Relaxed structures from a DFT study of Mg on Ga's site at the Sb core of the 90° Shockley partial in GaSb (F-43m)

They can include metastable forms and reference structures, such as a clean host or a free molecule. Learned potentials proposed many of the starting structures, and made any amorphous part.

The defect in the dipole's cell (Ga287MgSb288, charge -1), relaxed in r2SCAN:
576
Lattice="21.2393 -21.3152 0.0118 23.7565 21.3152 -0.032 0 0 17.3492" pbc="T T T"
Sb 22.117 -18.205 0.013
Ga 24.593 -17.307 0.011
Sb 24.488 -14.651 0.008
Sb 16.969 -14.638 0.01
Ga 19.479 -13.752 0.013
Ga 26.955 -13.717 0.002
Sb 11.891 -11.074 0.022
Sb 19.44 -11.092 0.01
Sb 26.922 -11.076 0
Ga 21.949 -10.213 0.007
Sb 21.976 -7.557 0.008
Sb 29.428 -7.561 -0.005
Ga 24.481 -6.672 0.003
Ga 31.916 -6.686 0.016
Ga 9.302 -6.615 0.018
Ga 16.986 -6.642 0.001
Sb 9.21 -3.951 0.019
Sb 17.104 -3.984 -0.005
Sb 24.583 -4.022 0.004
Sb 31.946 -4.038 0.014
Ga 4.145 -3.098 0.018
Ga 19.655 -3.109 0.002
Ga 27.072 -3.11 -0.002
Sb 20.006 -0.463 0.003
Ga 1.226 0.452 0.035
Sb 22.865 3.097 0
Sb 38.34 3.065 0.006
Sb 15.52 3.229 0
Ga 18 4.048 0.003
Ga 25.396 4 0
Ga 40.836 4.017 -0.01
Sb 18.072 6.681 0.005
Sb 25.508 6.662 0
Sb 33.123 6.651 0.026
Ga 20.557 7.558 -0.002
Ga 28.028 7.555 0.005
Ga 35.641 7.553 -0.004
Sb 13.127 10.178 -0.018
Sb 20.578 10.206 0.001
Sb 28.062 10.22 0
Ga 15.61 11.042 0.025
Ga 23.064 11.107 -0.007
Ga 30.58 11.104 0.013
Sb 23.023 13.763 -0.01
Sb 30.554 13.774 -0.004
Ga 18.052 14.572 -0.016
Ga 25.513 14.661 -0.012
Sb 25.406 17.318 -0.019
Ga 20.397 18.182 -0.017
Sb 3.768 -0.443 0.1
Ga 8.598 0.432 0.078
Ga 33.072 3.974 0.075
Sb 15.582 13.678 0.066
Ga 34.448 -3.26 0.18
Ga 14.947 0.671 0.342
Sb 34.962 -0.68 0.689
Ga 12.659 0.662 1.339
Sb 37.607 -0.656 1.912
Sb 13.227 -3.857 2.003
Sb 11.879 3.153 2.023
Sb 30.627 -11.099 2.143
Ga 13.174 -6.544 2.095
Ga 15.857 -3.046 2.143
Sb 31.09 -0.502 2.14
Ga 26.255 0.435 2.081
Ga 42.509 0.473 2.139
Sb 26.659 3.091 2.149
Ga 29.232 4.002 2.146
Ga 7.03 4.056 2.121
Ga 14.291 4.143 2.134
Ga 9.418 7.59 2.096
Sb 21.65 17.288 2.149
Ga 24.117 18.197 2.147
Sb 18.384 -18.191 2.178
Ga 20.874 -17.293 2.182
Sb 20.751 -14.641 2.177
Sb 28.19 -14.621 2.153
Ga 15.653 -13.795 2.181
Ga 23.244 -13.755 2.174
Sb 15.65 -11.105 2.172
Sb 23.202 -11.101 2.171
Ga 33.128 -10.287 2.157
Ga 10.623 -10.153 2.195
Ga 18.174 -10.209 2.182
Ga 25.692 -10.202 2.172
Sb 33.111 -7.662 2.161
Sb 25.717 -7.553 2.17
Sb 10.634 -7.456 2.182
Sb 18.21 -7.536 2.188
Ga 20.738 -6.661 2.179
Ga 28.211 -6.664 2.163
Sb 5.453 -3.963 2.196
Sb 20.859 -3.999 2.188
Sb 28.305 -4.014 2.155
Ga 37.994 -3.269 2.163
Ga 23.386 -3.097 2.172
Ga 30.804 -3.135 2.212
Ga 7.961 -3.017 2.232
Sb 16.41 -0.433 2.245
Sb 23.706 -0.447 2.168
Ga 18.903 0.441 2.205
Sb 4.594 3.103 2.169
Sb 19.154 3.096 2.174
Ga 36.913 3.856 2.168
Ga 21.653 3.993 2.17
Sb 36.883 6.571 2.156
Sb 21.77 6.65 2.167
Sb 29.291 6.67 2.179
Sb 14.356 6.752 2.168
Ga 31.84 7.519 2.208
Ga 16.851 7.554 2.174
Ga 24.269 7.558 2.167
Sb 16.858 10.186 2.187
Sb 24.307 10.219 2.166
Sb 31.868 10.213 2.182
Ga 19.333 11.083 2.169
Ga 26.809 11.123 2.166
Sb 19.291 13.73 2.167
Sb 26.785 13.785 2.161
Ga 21.763 14.635 2.159
Ga 29.293 14.688 2.168
Sb 23.771 20.855 2.159
Ga 35.584 -6.814 2.273
Ga 5.082 0.46 2.25
Sb 34.276 3.002 2.283
Sb 35.55 -4.183 2.369
Sb 7.673 -0.354 2.416
Ga 33.517 0.427 2.624
Sb 12.667 -0.379 3.871
Ga 12.078 -2.973 4.227
Sb 41.223 -0.464 4.242
Ga 29.889 0.424 4.247
Ga 38.646 0.449 4.191
Ga 10.674 4.106 4.221
Sb 10.657 6.734 4.249
Sb 22.126 -18.201 4.349
Sb 16.969 -14.651 4.343
Sb 24.481 -14.655 4.344
Ga 19.48 -13.761 4.344
Ga 26.959 -13.767 4.337
Sb 19.448 -11.1 4.343
Sb 26.908 -11.122 4.336
Ga 29.39 -10.253 4.32
Ga 14.391 -10.158 4.33
Ga 21.956 -10.215 4.34
Sb 21.991 -7.557 4.34
Sb 29.382 -7.624 4.329
Sb 14.409 -7.464 4.304
Ga 31.885 -6.862 4.339
Ga 24.493 -6.656 4.335
Sb 31.881 -4.252 4.335
Sb 24.612 -4.001 4.332
Ga 27.119 -3.104 4.321
Sb 27.384 -0.451 4.3
Ga 1.245 0.462 4.328
Sb 15.44 3.095 4.277
Sb 22.877 3.1 4.336
Sb 38.314 3.095 4.315
Sb 8.205 3.229 4.324
Ga 17.928 3.977 4.335
Ga 25.411 3.997 4.313
Ga 40.836 4.003 4.306
Sb 18.041 6.63 4.34
Sb 25.521 6.667 4.329
Ga 20.53 7.526 4.333
Ga 35.624 7.508 4.334
Ga 13.131 7.595 4.334
Ga 28.037 7.583 4.335
Sb 13.121 10.217 4.338
Sb 20.564 10.179 4.332
Sb 28.085 10.252 4.335
Ga 23.048 11.09 4.334
Ga 30.61 11.155 4.339
Sb 23.011 13.748 4.329
Sb 30.618 13.842 4.331
Ga 18.053 14.594 4.343
Ga 25.499 14.646 4.327
Sb 25.383 17.301 4.318
Ga 20.405 18.2 4.311
Ga 24.602 -17.303 4.351
Sb 11.88 -11.105 4.355
Ga 16.956 -6.608 4.355
Ga 9.386 -6.492 4.36
Sb 39.213 -4.073 4.355
Sb 17.043 -3.937 4.366
Sb 9.411 -3.783 4.361
Ga 4.111 -3.112 4.351
Ga 19.617 -3.089 4.352
Sb 3.754 -0.454 4.352
Sb 19.979 -0.443 4.431
Ga 15.152 0.425 4.393
Ga 22.525 0.45 4.368
Sb 30.431 3.057 4.351
Sb 33.09 6.591 4.405
Ga 15.622 11.026 4.363
Sb 15.604 13.653 4.4
Ga 34.283 -3.291 4.541
Ga 33.049 3.889 4.46
Ga 8.788 0.662 4.691
Sb 33.811 -0.696 5.08
Ga 11.07 0.65 5.694
Sb 31.163 -0.672 6.273
Sb 37.67 -0.505 6.428
Ga 42.487 0.456 6.417
Sb 11.82 3.137 6.37
Ga 9.43 7.571 6.44
Sb 18.357 -18.204 6.512
Ga 20.855 -17.307 6.517
Sb 20.739 -14.65 6.518
Sb 28.189 -14.613 6.521
Ga 23.236 -13.766 6.515
Ga 15.701 -13.743 6.51
Sb 15.674 -11.072 6.495
Sb 23.191 -11.11 6.513
Sb 30.633 -11.108 6.485
Ga 33.123 -10.263 6.522
Ga 10.621 -10.166 6.523
Ga 18.196 -10.197 6.509
Ga 25.682 -10.218 6.503
Sb 25.7 -7.569 6.506
Sb 33.115 -7.64 6.532
Sb 10.632 -7.469 6.524
Sb 18.231 -7.535 6.504
Ga 20.756 -6.657 6.507
Ga 28.195 -6.708 6.501
Ga 13.167 -6.552 6.494
Sb 28.255 -4.065 6.502
Sb 5.425 -3.998 6.511
Sb 20.881 -4.001 6.504
Sb 13.214 -3.861 6.483
Ga 30.748 -3.274 6.479
Ga 37.962 -3.171 6.505
Ga 23.409 -3.1 6.503
Ga 7.92 -3.046 6.508
Sb 23.753 -0.453 6.518
Ga 26.265 0.472 6.492
Sb 4.594 3.116 6.51
Sb 19.13 3.086 6.509
Sb 26.622 3.118 6.504
Ga 14.307 3.997 6.462
Ga 21.643 3.982 6.499
Ga 29.175 4.004 6.49
Ga 37.035 3.985 6.524
Ga 7.041 4.068 6.521
Sb 14.333 6.645 6.481
Sb 21.761 6.644 6.503
Sb 29.279 6.672 6.506
Sb 36.948 6.656 6.501
Ga 16.821 7.516 6.508
Ga 24.265 7.542 6.497
Ga 31.816 7.546 6.539
Sb 16.847 10.157 6.527
Sb 24.302 10.204 6.5
Sb 31.857 10.229 6.515
Ga 19.328 11.053 6.5
Ga 26.803 11.106 6.502
Sb 19.3 13.699 6.495
Sb 26.771 13.766 6.496
Ga 21.762 14.642 6.494
Ga 29.277 14.659 6.493
Sb 21.655 17.301 6.484
Ga 24.124 18.21 6.486
Sb 23.797 20.872 6.463
Ga 35.6 -6.812 6.576
Sb 35.571 -4.183 6.638
Ga 15.808 -3.007 6.558
Sb 7.332 -0.431 6.613
Ga 18.67 0.447 6.588
Ga 4.853 0.455 6.558
Sb 34.519 3.057 6.633
Sb 16.067 -0.348 6.742
Ga 35.244 0.483 6.947
Sb 11.067 -0.412 8.202
Ga 30.146 0.448 8.531
Sb 14.444 -7.515 8.64
Sb 39.211 -4.106 8.648
Ga 11.707 -3.004 8.553
Sb 27.555 -0.453 8.6
Sb 41.386 -0.468 8.626
Ga 38.903 0.433 8.552
Sb 30.471 3.093 8.638
Ga 10.687 4.084 8.558
Sb 10.649 6.709 8.607
Ga 13.137 7.542 8.647
Sb 22.118 -18.205 8.687
Ga 24.594 -17.307 8.686
Sb 24.489 -14.651 8.683
Sb 16.972 -14.638 8.685
Ga 19.482 -13.749 8.688
Ga 26.956 -13.718 8.677
Sb 11.879 -11.096 8.696
Sb 19.445 -11.086 8.685
Sb 26.922 -11.077 8.675
Ga 14.403 -10.193 8.669
Ga 21.955 -10.204 8.682
Ga 29.415 -10.21 8.654
Sb 29.429 -7.566 8.67
Sb 21.988 -7.544 8.683
Ga 24.497 -6.653 8.679
Ga 31.923 -6.711 8.69
Ga 9.3 -6.618 8.693
Ga 16.983 -6.646 8.676
Sb 31.968 -4.062 8.688
Sb 9.208 -3.954 8.694
Sb 17.105 -3.986 8.67
Sb 24.615 -3.992 8.679
Ga 4.143 -3.097 8.693
Ga 19.657 -3.109 8.677
Ga 27.129 -3.095 8.67
Sb 20.012 -0.462 8.679
Ga 1.225 0.452 8.709
Ga 22.53 0.452 8.664
Sb 8.268 3.108 8.659
Sb 22.86 3.1 8.675
Sb 38.348 3.061 8.679
Sb 15.52 3.229 8.675
Ga 33.071 3.909 8.739
Ga 18 4.05 8.677
Ga 25.387 4.005 8.674
Ga 40.842 4.017 8.664
Sb 33.094 6.605 8.697
Sb 18.069 6.682 8.68
Sb 25.503 6.664 8.675
Ga 28.025 7.547 8.679
Ga 35.624 7.522 8.669
Ga 20.554 7.56 8.673
Sb 13.132 10.166 8.655
Sb 20.575 10.208 8.676
Sb 28.06 10.214 8.675
Ga 15.615 11.032 8.696
Ga 23.061 11.106 8.668
Ga 30.578 11.1 8.688
Sb 15.591 13.666 8.733
Sb 23.021 13.763 8.664
Sb 30.552 13.77 8.671
Ga 18.057 14.568 8.656
Ga 25.509 14.665 8.663
Sb 25.404 17.321 8.656
Ga 20.404 18.182 8.656
Sb 3.768 -0.443 8.774
Ga 8.597 0.43 8.753
Ga 34.47 -3.275 8.852
Ga 14.943 0.672 9.016
Sb 34.996 -0.695 9.353
Ga 12.655 0.662 10.013
Sb 37.626 -0.663 10.592
Sb 13.225 -3.86 10.677
Sb 11.878 3.152 10.698
Sb 28.19 -14.622 10.828
Ga 23.245 -13.754 10.848
Sb 15.65 -11.106 10.847
Sb 23.204 -11.099 10.846
Sb 30.629 -11.103 10.819
Ga 33.133 -10.303 10.829
Ga 25.694 -10.2 10.847
Sb 33.123 -7.682 10.831
Sb 25.72 -7.549 10.846
Ga 28.216 -6.67 10.837
Ga 13.171 -6.548 10.769
Sb 28.308 -4.014 10.841
Ga 38.01 -3.278 10.837
Ga 23.398 -3.093 10.847
Ga 15.855 -3.047 10.816
Sb 31.105 -0.499 10.772
Sb 23.736 -0.444 10.831
Ga 26.297 0.454 10.787
Ga 42.509 0.473 10.815
Sb 4.593 3.103 10.845
Sb 19.153 3.098 10.849
Sb 26.643 3.103 10.833
Ga 36.927 3.856 10.84
Ga 21.652 3.996 10.848
Ga 29.216 3.961 10.848
Ga 7.03 4.055 10.796
Ga 14.29 4.141 10.809
Sb 29.295 6.641 10.84
Sb 36.881 6.568 10.831
Sb 14.355 6.75 10.845
Sb 21.767 6.653 10.842
Ga 9.418 7.587 10.771
Ga 24.266 7.557 10.845
Sb 24.305 10.219 10.841
Ga 19.332 11.083 10.846
Ga 26.806 11.126 10.837
Sb 19.291 13.73 10.843
Sb 26.783 13.787 10.833
Ga 21.763 14.635 10.835
Ga 29.292 14.688 10.841
Sb 21.651 17.288 10.825
Ga 24.117 18.198 10.823
Sb 23.771 20.856 10.834
Sb 18.385 -18.191 10.854
Ga 20.875 -17.292 10.857
Sb 20.752 -14.639 10.852
Ga 15.653 -13.796 10.855
Ga 10.62 -10.161 10.869
Ga 18.175 -10.207 10.856
Sb 10.632 -7.463 10.855
Sb 18.213 -7.534 10.862
Ga 35.596 -6.835 10.94
Ga 20.743 -6.657 10.854
Sb 5.452 -3.963 10.87
Sb 20.868 -3.995 10.86
Ga 30.808 -3.159 10.861
Ga 7.96 -3.018 10.906
Sb 16.407 -0.433 10.915
Ga 18.898 0.443 10.875
Ga 5.081 0.46 10.925
Ga 31.839 7.505 10.882
Ga 16.851 7.553 10.851
Sb 16.858 10.185 10.863
Sb 31.866 10.202 10.854
Sb 35.574 -4.209 11.031
Sb 34.283 3.012 10.962
Sb 7.672 -0.355 11.091
Ga 33.552 0.442 11.242
Sb 12.666 -0.38 12.544
Ga 12.077 -2.973 12.9
Sb 41.225 -0.465 12.92
Ga 29.906 0.412 12.917
Ga 38.649 0.448 12.876
Ga 10.673 4.106 12.896
Sb 10.657 6.734 12.925
Sb 22.126 -18.201 13.025
Ga 24.602 -17.302 13.026
Sb 16.969 -14.651 13.017
Sb 24.481 -14.654 13.018
Ga 19.48 -13.761 13.018
Ga 26.96 -13.766 13.011
Sb 11.88 -11.106 13.03
Sb 19.448 -11.1 13.017
Sb 26.909 -11.121 13.01
Ga 29.391 -10.251 12.993
Ga 14.391 -10.159 13.005
Ga 21.957 -10.214 13.015
Sb 21.993 -7.556 13.015
Sb 29.386 -7.621 13.005
Sb 14.409 -7.464 12.978
Ga 31.893 -6.869 12.997
Ga 24.496 -6.654 13.013
Ga 16.956 -6.608 13.028
Ga 9.386 -6.493 13.032
Sb 31.895 -4.26 12.991
Sb 39.216 -4.076 13.036
Sb 24.615 -4 13.01
Sb 17.042 -3.937 13.037
Sb 9.411 -3.784 13.034
Ga 4.111 -3.113 13.026
Ga 19.617 -3.088 13.023
Ga 27.123 -3.103 13.01
Sb 3.754 -0.454 13.027
Sb 27.397 -0.451 13.004
Ga 1.245 0.462 13.004
Ga 22.525 0.452 13.028
Sb 15.439 3.095 12.952
Sb 22.878 3.101 13.011
Sb 30.429 3.051 13.048
Sb 38.314 3.094 12.994
Sb 8.205 3.229 12.999
Ga 17.927 3.978 13.011
Ga 25.414 3.995 13.017
Ga 40.836 4.003 12.982
Sb 18.04 6.632 13.017
Sb 25.521 6.665 13.005
Ga 20.529 7.526 13.011
Ga 35.623 7.506 13.012
Ga 13.131 7.595 13.012
Ga 28.037 7.58 12.995
Sb 13.121 10.216 13.017
Sb 20.563 10.179 13.008
Sb 28.085 10.251 12.997
Ga 15.622 11.025 13.041
Ga 23.048 11.09 13.01
Ga 30.61 11.153 13.011
Sb 23.01 13.748 13.005
Sb 30.618 13.841 13.002
Ga 18.053 14.592 13.021
Ga 25.498 14.646 13.001
Sb 25.382 17.301 12.994
Ga 20.407 18.199 12.988
Sb 19.978 -0.442 13.095
Ga 15.152 0.424 13.066
Ga 33.044 3.888 13.143
Sb 33.088 6.59 13.082
Sb 15.604 13.651 13.08
Ga 34.308 -3.321 13.19
Ga 8.788 0.662 13.365
Sb 33.867 -0.719 13.662
Ga 11.07 0.651 14.368
Sb 31.295 -0.686 14.856
Sb 11.82 3.139 15.045
Ga 30.763 -3.251 15.118
Sb 37.667 -0.502 15.113
Ga 42.487 0.456 15.096
Ga 14.307 3.999 15.137
Ga 9.43 7.575 15.114
Sb 23.796 20.871 15.139
Sb 18.356 -18.204 15.188
Ga 20.853 -17.307 15.192
Sb 20.738 -14.651 15.192
Sb 28.189 -14.612 15.196
Ga 23.235 -13.766 15.189
Ga 15.7 -13.744 15.184
Sb 15.673 -11.072 15.169
Sb 23.192 -11.11 15.188
Sb 30.633 -11.104 15.161
Ga 33.12 -10.252 15.197
Ga 10.623 -10.159 15.197
Ga 18.195 -10.198 15.182
Ga 25.683 -10.215 15.177
Sb 25.705 -7.567 15.182
Sb 33.109 -7.627 15.207
Sb 10.633 -7.464 15.197
Sb 18.228 -7.536 15.177
Ga 20.752 -6.66 15.181
Ga 28.2 -6.692 15.174
Ga 13.169 -6.549 15.168
Sb 28.265 -4.051 15.187
Sb 5.426 -3.998 15.184
Sb 20.873 -4.004 15.175
Sb 13.215 -3.859 15.157
Ga 37.958 -3.168 15.183
Ga 23.399 -3.102 15.177
Ga 7.921 -3.045 15.182
Ga 15.809 -3.006 15.23
Sb 23.727 -0.455 15.178
Ga 26.236 0.45 15.203
Ga 4.853 0.455 15.233
Sb 4.595 3.116 15.185
Sb 19.13 3.086 15.183
Sb 26.643 3.103 15.191
Ga 21.644 3.98 15.177
Ga 29.197 4.039 15.201
Ga 37.023 3.983 15.199
Ga 7.042 4.069 15.195
Sb 14.333 6.648 15.159
Sb 21.764 6.642 15.178
Sb 29.276 6.698 15.168
Sb 36.948 6.657 15.178
Ga 16.82 7.518 15.186
Ga 24.268 7.542 15.175
Ga 31.819 7.555 15.217
Sb 16.845 10.16 15.208
Sb 24.303 10.204 15.174
Sb 31.861 10.236 15.188
Ga 19.328 11.053 15.178
Ga 26.806 11.102 15.172
Sb 19.298 13.7 15.174
Sb 26.773 13.764 15.167
Ga 21.761 14.642 15.171
Ga 29.278 14.658 15.166
Sb 21.653 17.301 15.163
Ga 24.123 18.209 15.162
Ga 35.596 -6.805 15.253
Sb 35.565 -4.177 15.32
Sb 7.333 -0.431 15.288
Ga 18.672 0.446 15.258
Sb 34.505 3.064 15.316
Sb 16.068 -0.348 15.414
Ga 35.226 0.482 15.601
Sb 11.069 -0.41 16.877
Mg 30.133 0.471 17.131
Ga 11.71 -3.002 17.227
Ga 38.898 0.439 17.232
Ga 10.688 4.087 17.233
Ga 14.411 -10.181 17.343
Ga 29.414 -10.204 17.328
Sb 14.448 -7.507 17.314
Sb 39.203 -4.103 17.327
Sb 27.488 -0.514 17.291
Sb 41.381 -0.467 17.302
Ga 22.521 0.449 17.337
Sb 8.269 3.109 17.333
Sb 30.521 3.184 17.325
Sb 10.649 6.713 17.282
Ga 13.135 7.552 17.323
